Computed values

Calculations on Sr$_2$CoFeO$_6$ [I4/mmm, No. 139] with r²SCAN+U yield a bare intraband plasma frequency ħω_p of 2.22 eV, a smallest eigenvalue of the unscreened plasma frequency tensor of 2.04 eV, a ħω of the lowest plasmon of 4.04 eV, an extent of the optically clear region above the plasmon energy of 0.00 eV, a fraction of incident sunlight absorbed by an opaque specimen of 60 % and a luminous transmittance of a 10 nm thick film of 44 %. With r2SCAN, we obtain for Ag8GaAl2 [C2/m] a bare intraband plasma frequency ħω_p of 7.12 eV, a smallest eigenvalue of the unscreened plasma frequency tensor of 7.01 eV, a −Re(ε)/Im(ε) at a wavelength of 633 nm of 1.3, a fraction of incident sunlight absorbed by an opaque specimen of 21 %, a luminous transmittance of a 10 nm thick film of 31 % and a width of the hyperbolic frequency range of 0.00 eV. With r2SCAN, we obtain for V$_2$Ni$_9$Zn [P4/mmm, No. 123] a bare intraband plasma frequency ħω_p of 2.06 eV, a smallest eigenvalue of the unscreened plasma frequency tensor of 1.89 eV, a ħω of the lowest plasmon of 12.12 eV, a −Re(ε)/Im(ε) at a wavelength of 633 nm of 0.24, a fraction of incident sunlight absorbed by an opaque specimen of 31 % and a luminous transmittance of a 10 nm thick film of 10 %. Calculations on MgTaPt$_6$ [P4/mmm, No. 123] with r2SCAN yield a bare intraband plasma frequency ħω_p of 3.47 eV, a fraction of incident sunlight absorbed by an opaque specimen of 41 %, a luminous transmittance of a 10 nm thick film of 13 % and a mean ε2 over 800–2500 nm (interband only, no Drude term) of 30. Calculations on NiIr$_3$Zn$_4$ [I4/mmm, No. 139] with r2SCAN yield a bare intraband plasma frequency ħω_p of 6.22 eV, a smallest eigenvalue of the unscreened plasma frequency tensor of 5.55 eV, a ħω of the lowest plasmon of 19.64 eV, a −Re(ε)/Im(ε) at a wavelength of 633 nm of 0.23, a fraction of incident sunlight absorbed by an opaque specimen of 36 % and a luminous transmittance of a 10 nm thick film of 29 %. Calculations on Y$_6$RhAl$_2$ [P$\bar{6}$2m, No. 189] with r2SCAN yield a bare intraband plasma frequency ħω_p of 2.53 eV, a smallest eigenvalue of the unscreened plasma frequency tensor of 1.58 eV, a ħω of the lowest plasmon of 12.75 eV, a fraction of incident sunlight absorbed by an opaque specimen of 47 %, a luminous transmittance of a 10 nm thick film of 34 % and a width of the hyperbolic frequency range of 0.00 eV. With r2SCAN, we obtain for Sc$_2$MnZnC [P4/mmm, No. 123] a bare intraband plasma frequency ħω_p of 3.45 eV, a smallest eigenvalue of the unscreened plasma frequency tensor of 3.33 eV, a ħω of the lowest plasmon of 14.30 eV, a fraction of incident sunlight absorbed by an opaque specimen of 52 %, a luminous transmittance of a 10 nm thick film of 30 % and a width of the hyperbolic frequency range of 0.00 eV. Calculations on Sc$_2$Ni [Fd$\bar{3}$m, No. 227] with r2SCAN yield a bare intraband plasma frequency ħω_p of 1.30 eV, a ħω of the lowest plasmon of 13.10 eV, a fraction of incident sunlight absorbed by an opaque specimen of 45 %, a luminous transmittance of a 10 nm thick film of 20 % and a mean ε2 over 800–2500 nm (interband only, no Drude term) of 36.